DFT results

compound, space group, method, yttrium electric field gradient (Vzz) [×10²¹ V/m²], Y-site field-gradient asymmetry parameter, zirconium electric field gradient (Vzz) [×10²¹ V/m²], Zr-site field-gradient asymmetry parameter, magnitude of the Zr quadrupole coupling constant [MHz], highest NQR transition frequency for Zr [MHz]
P₂YZr, P4/mmm, r²SCAN, 0.45, 0.00, -1.64, 0.00, 6.97, 2.09